{"formula": "amorphous SiO2 (low density)", "case": "reaction Si-O + H2 → Si-H + H-O of one molecule with one Si-O bond, before the molecule approaches to attack Si with 4 O neighbours, at one 1.63 Å bond chosen for a low-lying transition state, the departing O joined to 2 Si at 125° to the bond", "xc": "r2SCAN+rVV10", "remark": "the glass is a bond-switching model", "QTAIM charge of the attacked Si center [e]": 3.26, "q_Bader(leaving O) [e]": -1.63}
{"formula": "interstitial H near the interface of SiO2 on Si0.75Ge0.25(001) strained to Si", "case": "d = 0.6 Å from interface 1 into a-SiO2, bonding: 1 Si (q = +1), 1 Si (q = -1)", "xc": "TASK", "remark": "one site in one model; one charge is only metastable; includes a wider rearrangement of the stack; its rebonding leaves an atom further out short of a bond; the same calculation in HSE06 missed its lab check", "defect transition level (0/-1) above E_V of Si0.75Ge0.25 [eV]": 0.88}